Q: What does PBEsol on HSE06 geometries give for a defect pair of the iron interstitial and indium on a lattice site in diamond cubic elemental silicon (Fd3̄m) (charge 0, spin 3/2, about C2v symmetry, nucleus: Si with 3 Si at 2.33 to 2.34 Å, 1 Fe at 2.45 Å and 1 In at 2.62 Å, 2.45 Å from the atom with the most spin, mean of 2 alike)?
A: The ∫(ρ↑ − ρ↓) dV over the atom's Voronoi cell is 0.120 electrons.